r2SCAN+D3(BJ) gives In<sub>Sn</sub> (next to 3 Mg and 6 Yb) in YbMgSn (P31m, No. 157) (1 out of 9) (remark: doubtful: it includes the strain energy of another functional's geometry) an energy of substitution of 1.03 eV. DFT-PBEsol predicts that Cs<sub>K</sub> in K<sub>2</sub>B<sub>2</sub>ZrO<sub>6</sub> (R-3m, No. 166) (1 out of 8) has an energy of substitution of 0.43 eV. DFT-r2SCAN predicts that Ge<sub>As</sub> in In<sub>7</sub>As<sub>2</sub>Sb<sub>5</sub> (C2/m, No. 12) (1 out of 6) (remark: doubtful) has an energy of substitution of 0.87 eV. DFT-r2SCAN predicts that Co<sub>Pd</sub> in a sheet of FePd<sub>2</sub>O<sub>6</sub> (1 out of 8) (remark: doubtful: the cells may be in different spin or electronic states, so their differences needn't come from the stated change) has an energy of substitution of -3.10 eV. r2SCAN+rVV10 gives Fe<sub>Ge</sub> in Ti<sub>5</sub>Ge<sub>3</sub> (P6<sub>3</sub>/mcm, No. 193) (1 out of 12) an energy of substitution of 2.65 eV. DFT-r2SCAN gives As<sub>Ga</sub> (site 1 of 2) in hexagonal gallium sesquisulfide (1 out of 12) an energy of substitution of 2.54 eV. DFT-r2SCAN predicts that Ga<sub>Al</sub> (4-fold site) in La<sub>2</sub>Pd<sub>4</sub>ZnAl<sub>3</sub> (C222, No. 21) (1 out of 9) has an energy of substitution of -0.04 eV. DFT-r2SCAN gives Al<sub>Mg</sub> in MgIn<sub>7</sub> (Fm-3m, No. 225) (1 out of 4) an energy of substitution of 0.94 eV. SevenNet-l3i5 (machine-learned potential) predicts that N substituting for O (site 1 of 3) in Ca2AlTaO6 (P21/c) (1 in 24) has an energy of substitution of 5.12 eV. optB88-vdW gives Sb<sub>Te</sub> (site 1 of 3) in W<sub>3</sub>MoS<sub>5</sub>Te<sub>3</sub> (P3m1, No. 156) (1 out of 9) (remark: doubtful: it includes the strain energy of another functional's geometry) an energy of substitution of 0.84 eV. DFT-r2SCAN gives Ga<sub>Si</sub> in Ta<sub>2</sub>Co<sub>3</sub>Si (P6<sub>3</sub>/mmc, No. 194) (1 out of 6) an energy of substitution of 1.29 eV. DFT-HSE06 predicts that Nb<sub>Ti</sub> in Hf<sub>2</sub>ZrTiO<sub>8</sub> (P-42m, No. 111) (1 out of 4) has an energy of substitution of 2.14 eV. BEEF-vdW gives Bi<sub>As</sub> (site 3 of 4) in InGa<sub>5</sub>N<sub>2</sub>As<sub>4</sub> (Pm, No. 6) (1 out of 8) (remark: doubtful: it includes the strain energy of another functional's geometry) an energy of substitution of 1.33 eV. DFT-r2SCAN gives Sn<sub>Pt</sub> in pyrite-type platinum pernitride (1 out of 8) an energy of substitution of 0.44 eV. DFT-r2SCAN predicts that Al<sub>In</sub> in antiperovskite Ni<sub>3</sub>InN (1 out of 8) has an energy of substitution of -0.63 eV. WC gives Al substituting for Cd in CdZn3Se2Te2 (P3m1) (1 in 4) (remark: doubtful: it includes the strain energy of another functional's geometry) an energy of substitution of 0.19 eV.